Ba2InS5Y(010) (Cmc2_1, No. 36), top layer S, then InS, from the bulk band edges by r2SCAN+rVV10 => VBM depth below vacuum 6.3 eV
MoO3(10-1) (Pc, No. 7), top layer a half-occupied layer of O, then 2 O and Mo2O, from the bulk band edges by hybrid DFT (HSE06) => VBM depth below vacuum 10.0 eV [observed: MoO3 (Pnma): ionisation energy 9.5 eV]
O17P6Sr2(001) (P2_1, No. 4), top layer O, then PO3 (out of PO4), a half-occupied layer of P, O (out of PO4) and Sr, from the bulk band edges by DFT (r2SCAN) => VBM depth below vacuum 8.0 eV
columbite-type NiO6V2(110) (Pbcn, No. 60), top layer VO, then O, from the bulk band edges by hybrid DFT (HSE06) => VBM depth below vacuum 9.1 eV